HSE06 hybrid DFT predicts that Nb2Te3 (C2/m) (r2SCAN structure, axes b < c < a) (remark: without dispersion, so weakly bound layers or chains may lie too far apart) has an average Fermi velocity of 2.73 ×10⁵ m/s.

HSE06 hybrid DFT gives potassium hexaboride (Pm$\bar{3}$m) (r2SCAN-optimized geometry) an average Fermi velocity of 8.35 ×10⁵ m/s.

LAK gives GaZr (I4$_1$/amd) (r2SCAN-optimized geometry) an average Fermi velocity of 4.39 ×10⁵ m/s.

r2SCAN meta-GGA gives AlAu$_2$Hf (Fm$\bar{3}$m) (r2SCAN-optimized geometry) (remark: the lattice has imaginary phonons at 295 K in one or more functionals) an average Fermi velocity of 9.60 ×10⁵ m/s.

r²SCAN + spin-orbit coupling gives Hf2Si (I4/mcm) (r2SCAN structure) an average Fermi velocity of 5.22 ×10⁵ m/s.

HSE06 hybrid DFT predicts that Nb5Pd4As4 (I4/m) (r2SCAN structure) has an average Fermi velocity of 3.84 ×10⁵ m/s.

HSE06 hybrid DFT predicts that AlCuPt$_2$ (P4/mmm) (r2SCAN-optimized geometry) has an average Fermi velocity of 9.45 ×10⁵ m/s.

LAK gives Cu$_4$KSe$_3$ (P4/mmm) (r2SCAN-optimized geometry) an average Fermi velocity of 3.30 ×10⁵ m/s.

LAK gives Lu$_3$Ni$_6$Si$_2$ (Im$\bar{3}$m) (r2SCAN-optimized geometry) an average Fermi velocity of 2.53 ×10⁵ m/s.

HSE06 hybrid DFT predicts that Ni2GeP (Pbcm) (r2SCAN structure, axes c < b < a) has an average Fermi velocity of 8.51 ×10⁵ m/s.

DFT (PBEsol) predicts that Ga$_9$Rh$_2$ (Pc) (r2SCAN cell and atomic positions, with c > a > b) has an average Fermi velocity of 5.26 ×10⁵ m/s.

HSE06 hybrid DFT gives OsY$_3$ (Pnma) (r²SCAN meta-GGA geometry, axes labelled b, a, c from longest to shortest) an average Fermi velocity of 2.91 ×10⁵ m/s.

HSE06 hybrid DFT gives LuNiP (P6$_3$/mmc) (r2SCAN-optimized geometry) an average Fermi velocity of 6.27 ×10⁵ m/s.

r2SCAN meta-GGA gives hafnium tin carbide MAX phase (r2SCAN-optimized geometry) an average Fermi velocity of 7.94 ×10⁵ m/s.

r2SCAN meta-GGA predicts that Rh6Sn5B2 (P-62m) (r2SCAN structure) has an average Fermi velocity of 5.77 ×10⁵ m/s.

LAK predicts that Li$_2$Si (R$\bar{3}$m) (r2SCAN-optimized geometry) has an average Fermi velocity of 8.08 ×10⁵ m/s.

LAK predicts that Mg2Ga5 (I4/mmm) (r2SCAN structure) has an average Fermi velocity of 9.84 ×10⁵ m/s.

LAK predicts that Sc3RhC4 (C2/m) (r2SCAN structure, axes c < a < b) has an average Fermi velocity of 3.66 ×10⁵ m/s.

r²SCAN + spin-orbit coupling gives GaLi$_2$Rh (F$\bar{4}$3m) (r2SCAN-optimized geometry) an average Fermi velocity of 8.62 ×10⁵ m/s.

DFT (PBEsol) gives ScCu4In (F-43m) (r2SCAN structure) an average Fermi velocity of 4.46 ×10⁵ m/s.

r2SCAN meta-GGA predicts that boron carbide (B$_{13}$C$_2$) (r2SCAN-optimized geometry) has an average Fermi velocity of 3.96 ×10⁵ m/s.

LAK predicts that B$_2$IrMo$_2$ (Pnnm) (r²SCAN meta-GGA geometry, axes labelled b, a, c from longest to shortest) has an average Fermi velocity of 3.63 ×10⁵ m/s.

DFT (PBEsol) predicts that C14 Mg$_2$Sr (r2SCAN-optimized geometry) has an average Fermi velocity of 5.07 ×10⁵ m/s.

r²SCAN + spin-orbit coupling gives PdScSn (P$\bar{6}$2c) (r2SCAN-optimized geometry) an average Fermi velocity of 3.14 ×10⁵ m/s.

LAK gives Be$_2$Ta$_3$ (P4/mbm) (r2SCAN-optimized geometry) an average Fermi velocity of 4.71 ×10⁵ m/s.

DFT (PBEsol) predicts that YAuSi (P63/mmc) (r2SCAN structure) has an average Fermi velocity of 5.26 ×10⁵ m/s.

LAK predicts that CsCl-type InLa (Pm$\bar{3}$m) (r2SCAN-optimized geometry) (remark: the lattice has imaginary phonons at 295 K in one or more functionals) has an average Fermi velocity of 7.03 ×10⁵ m/s.

DFT (PBEsol) gives Ni$_2$SiZn$_3$ (Fd$\bar{3}$m) (r2SCAN-optimized geometry) an average Fermi velocity of 6.24 ×10⁵ m/s.

DFT (PBEsol) predicts that CaSn$_3$ (Pm$\bar{3}$m) (r2SCAN-optimized geometry) (remark: the lattice has imaginary phonons at 295 K in one or more functionals) has an average Fermi velocity of 9.95 ×10⁵ m/s.

HSE06 hybrid DFT predicts that GeNi$_2$Zn$_3$ (Fd$\bar{3}$m) (r2SCAN-optimized geometry) has an average Fermi velocity of 7.90 ×10⁵ m/s.

LAK gives Nb2CP (P63/mmc) (r2SCAN structure) an average Fermi velocity of 6.75 ×10⁵ m/s.

DFT (PBEsol) gives GeHfMo (Pnma) (r2SCAN cell and atomic positions, with c > a > b) an average Fermi velocity of 4.02 ×10⁵ m/s.